Relaxed structures from a DFT study of a free-standing (110) film of 6 cation layers cut from tetragonal (P42/nmc) HfO2; indexed on a 3.6 × 3.6 × 5.2 Å cell, with 2 × (O replaced by NH) on each face per 26 Å² cell

They can include metastable forms, forms that only their symmetry keeps from distorting, and reference structures, such as a clean host or a free molecule. Many lattices were held, and may come from another functional. Learned potentials proposed many of the starting structures, and made any amorphous part.

A film (4 H, 12 Hf, 4 N and 20 O atoms), relaxed in r2SCAN+rVV10:
40
Lattice="5.0421 0 0 0 5.1571 0 0 0 30.9" pbc="T T F"
H 1.533 3.441 7.002
H 0.418 4.563 7.356
N 1.04 3.871 7.788
O 3.715 1.034 7.861
Hf 4.776 2.322 8.927
Hf 2.531 5.073 9.126
O 1.396 1.556 9.627
N 3.78 3.714 9.964
O 3.74 1.14 10.466
O 1.356 4.187 10.691
Hf 2.414 2.496 11.371
Hf 4.803 4.954 11.674
O 0.787 1.582 12.234
O 3.465 3.699 12.696
O 3.431 1.128 12.999
O 0.884 4.063 13.292
Hf 4.795 2.4 13.958
Hf 2.457 4.957 14.279
O 1.078 1.204 14.926
O 3.92 3.843 15.272
O 3.668 1.293 15.573
O 1.464 3.928 15.904
Hf 0.103 0.186 16.559
Hf 2.776 2.734 16.885
O 1.672 1.069 17.545
O 4.148 4.019 17.852
O 4.136 1.445 18.14
O 1.735 3.588 18.582
Hf 2.824 0.17 19.173
Hf 0.077 2.72 19.462
O 1.31 1.119 20.196
O 3.807 3.989 20.418
N 3.877 1.396 20.827
O 1.144 3.657 21.155
Hf 0.149 0.149 21.715
Hf 2.594 2.519 21.841
O 1.431 1.221 22.862
N 3.787 3.967 23.139
H 3.121 4.59 23.607
H 4.316 3.535 23.898

A film (4 H, 12 Hf, 4 N and 20 O atoms), relaxed in r2SCAN+rVV10:
40
Lattice="5.0421 0 0 0 5.1571 0 0 0 30.9" pbc="T T F"
H 3.486 2.687 6.989
H 4.752 3.627 7.388
O 1.313 0.008 7.793
N 4.044 2.998 7.786
Hf 0.206 1.309 8.789
Hf 2.588 4.256 9.136
O 1.444 2.626 9.499
N 3.766 0.59 9.923
O 1.244 0.175 10.409
O 3.537 3.304 10.792
Hf 2.357 1.716 11.308
Hf 4.793 4.621 11.69
O 0.989 3.006 12.11
O 3.76 1.045 12.686
O 1.267 0.611 12.973
O 4.007 3.792 13.471
Hf 0.206 2.194 13.91
Hf 2.715 5.09 14.352
O 1.511 3.472 14.77
O 3.795 1.512 15.304
O 1.243 1.068 15.594
O 3.527 4.265 16.128
Hf 2.323 2.647 16.546
Hf 4.832 0.386 16.988
O 1.031 3.945 17.427
O 3.771 1.969 17.925
O 1.278 1.535 18.212
O 4.049 4.73 18.788
Hf 0.245 3.116 19.208
Hf 2.681 0.864 19.59
O 1.501 4.432 20.106
O 3.794 2.404 20.49
N 1.272 1.989 20.975
O 3.594 5.111 21.399
Hf 2.45 3.48 21.762
Hf 4.832 1.27 22.11
O 3.726 2.571 23.105
N 0.993 4.737 23.111
H 0.283 4.108 23.506
H 1.549 5.045 23.911
